Q: What does r2SCAN give for Cu substitution for Si at the Si-terminated NiSi$_2$(111) ∥ Ti-terminated TiN(111) CSL interface (solute substitution for Si at a distance of 1.0 Å from the interface plane, one solute per 0.88 nm², 7:12 surface-cell coincidence, 10.9° rotation, strain on TiN -2.8% and -2.8%) (remark: not checked against measurements; an idealized interface, with no sites tried inside the TiN)?
A: The solute binding energy relative to a substitutional site in bulk NiSi$_2$, negative if bound is 0.88 eV.

Q: What does PBEsol give for substitutional Al on the Ni site at the Σ3 (111)[1$\bar{1}$0] symmetric tilt grain boundary in NiSi$_2$ (fluorite structure) (areal solute density 1/0.88 nm⁻²) (remark: not checked against measurements; the solute relaxes over 1 Å off that site)?
A: The min E$_{seg}$ vs. substitutional solute in bulk NiSi$_2$ (E$_{seg}$ < 0: segregation favored) is -1.60 eV.

Q: What does r2SCAN give for Al substitution for Si at the Si-terminated NiSi$_2$(111) ∥ O-terminated α-quartz SiO$_2$(0001) CSL interface (solute substitution for Si at a distance of 3.5 Å from the interface plane, one solute per 0.88 nm², 7:4 surface-cell coincidence, 19.1° rotation, strain on SiO$_2$ 2.4% and 2.4%) (remark: not checked against measurements; an idealized interface, with no sites tried inside the SiO2; the partner has distorted)?
A: The solute binding energy relative to a substitutional site in bulk NiSi$_2$, negative if bound is 0.27 eV.

Task: estimate the r2SCAN result for As on the Si site at the Si-terminated NiSi$_2$(111)/Si-terminated 3C-SiC(111) coincidence interface (A = 1.13 nm² per solute, coincidence lattice of 9:13 surface meshes, azimuthal rotation 13.9°, SiC strained by 2.9% and 2.9%) (remark: not checked against measurements; an idealized interface, with no sites tried inside the SiC).
Answer: min E$_{seg}$ vs. substitutional solute in bulk NiSi$_2$ (E$_{seg}$ < 0: segregation favored) -0.67 eV